Compound	Space group	Method	Formation enthalpy [eV/atom]
AcFePdH6	P-6m2	r2SCAN meta-GGA	-0.33
VCrRuSi	F-43m	r2SCAN meta-GGA	-0.47